Q: What does PBE0-D3(BJ)//ωB97X-D3(BJ) give for gaseous HfCpF (name: (cyclopentadienyl)fluorohafnium) (remark: not checked against measurements; not a one-electron transition, so may not be a spectrum's first strong band)?
A: The IP_vert is 6.93 eV.

Q: What does r2SCAN-D4//ωB97X-D3(BJ) give for gaseous MnF2 (name: manganese difluoride) (remark: not checked against measurements)?
A: The IP_vert is 11.27 eV, the adiabatic ionization potential is 10.67 eV, the VEA is 0.99 eV, the adiabatic electron affinity is 0.99 eV and the first VDE of the corresponding monoanion is 1.06 eV.

Q: What does r2SCAN-D4//ωB97X-D3(BJ) give for gaseous BFCl2 (name: dichlorofluoroborane) (remark: this method's mean absolute error is over its lab check's limit)?
A: The IP_vert is 11.66 eV.

Task: estimate the ωB97M-V//ωB97X-D3(BJ) result for gaseous S(O)H (name: hydridooxosulfur) (remark: not checked against measurements).
Answer: IP_vert 10.11 eV, adiabatic ionization potential 9.98 eV, VEA 1.08 eV and first VDE of the corresponding monoanion 1.32 eV

Task: estimate the PBE0-D3(BJ)//ωB97X-D3(BJ) result for gaseous Ir(MeCp)(C2H4) (name: (ethylene)(methylcyclopentadienyl)iridium) (remark: not checked against measurements).
Answer: IP_vert 6.94 eV, adiabatic ionization potential 6.65 eV, VEA 0.48 eV, adiabatic electron affinity 0.77 eV and first VDE of the corresponding monoanion 1.02 eV

Q: What does CCSD(T)//ωB97X-D3(BJ) give for gaseous BEt2Cl (name: chlorodiethylborane)?
A: The IP_vert is 10.47 eV and the adiabatic ionization potential is 9.80 eV.

Q: What does PBE0-D3(BJ)//ωB97X-D3(BJ) give for gaseous TiCl3(NSi2H6) (name: trichloro(disilylamido)titanium) (remark: not checked against measurements)?
A: The IP_vert is 9.97 eV, the VEA is 1.84 eV, the adiabatic electron affinity is 2.51 eV and the first VDE of the corresponding monoanion is 3.01 eV.

Task: estimate the PBE0-D3(BJ)//ωB97X-D3(BJ) result for gaseous RuI(CO)3 (name: tricarbonyliodoruthenium) (remark: not checked against measurements).
Answer: IP_vert 8.46 eV, adiabatic ionization potential 7.86 eV and adiabatic electron affinity 2.83 eV